DFT results

Hf2TaS4Se2 [P-1], chlorine substituting for selenium, sublattice concentration 1/8; rVV10 (remark: doubtful: the cell isn't fully relaxed); density of states within about 0.4 eV of the Fermi energy 0.315 states/eV per atom
ZrV3Mo2N6 [P3m1], neutral carbon interstitial, calculated in a cell of 48 atoms; r²SCAN; density of states within about 0.4 eV of the Fermi energy 0.476 states/eV per atom